Calculated properties

With PBE+D3(BJ), we obtain for a nanosheet of cadmium chloride in R-3m (1 monolayer) an ionization potential of 7.98 eV.